[DFT-PBEsol] rubidium strontium tin telluride (Rb2SrSn2Te4) [C2/m, no. 12]: V/N = 37.3 Å3/atom
[PBEsol+U] strontium uranium manganese oxide (Sr2UMnO6) [Fm-3m, no. 225]: net magnetization = 0.50 μB per atom
[vdW-DF3-opt2] lanthanum copper silicide (LaCu2Si) [Cmcm, no. 63]: formation energy per atom = -0.37 eV/atom
[DFT-PBEsol] intermetallic ZrFeCoGa [F-43m, no. 216]: formation energy per atom = -0.42 eV/atom
[PET-OMat-S (machine-learned potential)] intermetallic YNi2 [Fd-3m, no. 227]: softest optical mode frequency at q = 0 (negative if unstable) = 122.5 cm^-1
[MS-PBEl] Hg2Sn2AsSb3 [Amm2] (remark: doubtful: it includes the strain energy of another functional's geometry): relative energy vs. C2 ordering = 31.69 meV atom⁻¹
[DFT-r2SCAN] intermetallic NbW2 [Fd-3m, no. 227], on the lattice of ZrW2: ν (Hill average) = 0.337, isotropic aggregate VP = 4.657 km s⁻¹, isotropic aggregate VS = 2.309 km s⁻¹, θD from the mean sound velocity = 291.4 K
[rev-vdW-DF2] LiH3N3C3Se3Cl [R3m, no. 160], at 8 GPa: computed VBM–CBM gap = 0.42 eV